Calculated properties

formula, case, theory, remark, result
the gas-phase dissociative electron attachment e⁻ + InMe2(hfac) → InMe2 + hfac⁻, hfac: hexafluoroacetylacetonato, r2SCAN-D4//ωB97X-D3(BJ), not checked against measurements, thermochemical threshold energy at 0 K 0.35 eV
bare TiN(100) surface, "reaction C4H12NSi* + H2 → C4H13NSi + H* at a full inhibitor layer of bis(dimethylamino)dimethylsilane (bound by SiMe2(NMe2)2 → SiC4H12N* + C2H6N*; 1.1 per nm²), 1.78 nm² supercell", optB88-vdW//r2SCAN+rVV10, r2SCAN+rVV10 missed its lab check on layers' densities and losses; its electronic state is in doubt; other bonds change too, activation barrier (from the adsorbed state) 2.25 eV; transition-state energy (relative to the separated reactants) 2.23 eV; reaction energy (from the separated reactants to the adsorbed products) 0.82 eV; desorption energy of the gaseous product 1.23 eV
bare W(110), "tetrakis(tert-butoxo)hafnium adsorbed on a full inhibitor layer of ethanol (bound by EtOH → C2H5O* + ½ H2; 6.7 per nm²), less one molecule per cell,, 1.48 nm² cell, gas at 10 Pa", transition-state theory on optB88-vdW//r2SCAN+rVV10, not checked against measurements; the reference layer relaxed to a lower form; with estimated vibrations, "log10 of the equilibrium fractional coverage by the intact molecule, ignoring reactions (250 °C) -6.3"
surface step Mo(CH2CHCHCH2)2* + O* → Mo(CH2CHCHCH2)* + CH2CHCH(CH2)O* on the (110) face of molybdenum, -, harmonic transition-state theory on rev-vdW-DF2, "this method missed its lab check on barriers; a lower path, on which other bonds change too, may exist; the barrier may be too low, as DFT didn't follow the whole path; the barrier may be far too high, as the path may not begin at the reactant's lowest pose", "log10 of the forward rate constant in s⁻¹ (200 °C, per site at unit coverages) -18.2; log10 of the forward rate constant in s⁻¹ (300 °C, per site at unit coverages) -12.6; log10 of the forward rate constant in s⁻¹ (400 °C, per site at unit coverages) -8.7; log10 of the backward rate constant in s⁻¹ (300 °C, per site at unit coverages) 4.0"